formula, symmetry, functional, interband part of Im ε(ω) at a photon energy of 0.5 eV, interband part of Im ε(ω) at a photon energy of 0.75 eV, interband part of Im ε(ω) at a photon energy of 1 eV, interband part of Im ε(ω) at a photon energy of 1.25 eV, interband part of Im ε(ω) at a photon energy of 1.5 eV, interband part of Im ε(ω) at a photon energy of 2 eV
InRh2Si, P4/mmm, DFT-r2SCAN, 23, 26, 20, 16, 14, 17
Au2Sr2Ba, P4/mbm, DFT-r2SCAN, 71, 43, 31, 24, 17, 8.8